[r2SCAN meta-GGA] A15 Nb3Pb [Pm-3n, no. 223]: density ρ = 10.53 g cm⁻³, N(EF) = 1.61 per eV per atom
[the Bethe-Salpeter equation (on r²SCAN's bands)] tetragonal Cl4LiY [I41/a, no. 88]: S1 exciton binding energy (BSE) = 1.273 eV, energy of the first bright exciton relative to the lowest singlet exciton = 0.000 meV, total oscillator strength of the lowest bright exciton = 0.57 per nm³, E(S1) − E(T1) = 80.1 meV
[r²SCAN+rVV10] orthorhombic FS2Y [Cmmm, no. 65]: total magnetic moment per atom = 0.00 μB/atom
[HSE06 hybrid DFT] orthorhombic AsGa3InP3 [Pmm2, no. 25]: calculated direct band gap = 1.65 eV, density ρ = 4.60 g cm⁻³, energy relative to competing phases = 38 meV per atom
[r2SCAN meta-GGA] Li2CdGe3 [I-42d]: formation energy per atom = -0.20 eV/atom
[r²SCAN+rVV10] orthorhombic thallium metavanadate [Pbcm, no. 57]: formation energy per atom = -2.12 eV/atom
[r²SCAN, for the best-conducting or the mean polarisation] tetragonal Nb3Si2 [P4/mbm, no. 127] (remark: above a zero of ε1 at 1.26 eV that is too damped to count): lowest plasmon energy for the most conductive or the average polarisation = 20.56 eV
[r²SCAN+rVV10] tetragonal scheelite bismuth vanadate: density ρ = 7.13 g cm⁻³, energy relative to competing phases = -74 meV per atom, atomisation energy per atom = 5.32 eV/atom; vs experiment: BiVO4 (pucherite, Pbcn): density 6.69 g/cm³
[DFT (PBEsol)] LiThH4 [P4/mmm]: room-temperature resistivity = 33.3 μΩ·cm
[r²SCAN+rVV10] tetragonal bismuth oxybromide [P4/nmm, no. 129]: Br EFG Vzz = -5.19 10²¹ V/m², EFG asymmetry parameter η at Br = 0.00, pure quadrupole resonance frequency of Br-79 = 19.4 MHz, CQ(⁷⁹Br) = 38.70 MHz
[r2SCAN meta-GGA] Mg2PdIn2 [P4/mmm]: total magnetic moment per atom = 0.00 μB/atom
[HSE06 hybrid DFT] tetragonal Mg4P2Te [I-4m2, no. 119]: calculated direct band gap = 2.52 eV, density ρ = 2.71 g cm⁻³, energy relative to competing phases = 77 meV per atom
[r2SCAN meta-GGA] orthorhombic CaCu3Zn2 [Amm2, no. 38]: calculated band gap Eg = 0.00 eV
[HSE06+D3] Si3H2S [P21/m]: formation energy per atom = -0.10 eV/atom
[r²SCAN+rVV10] CaSiH [P-3m1]: density ρ = 2.17 g cm⁻³, energy relative to competing phases = 154 meV per atom, atomisation energy per atom = 3.54 eV/atom, N(EF) = 0.31 per eV per atom
[r²SCAN+rVV10] ThSiSe [I4/mmm]: density ρ = 8.01 g cm⁻³, atomisation energy per atom = 5.99 eV/atom, N(EF) = 0.14 per eV per atom; vs experiment: ThSiSe (tetragonal, P4/nmm): density 7.99 g/cm³ (X-ray density)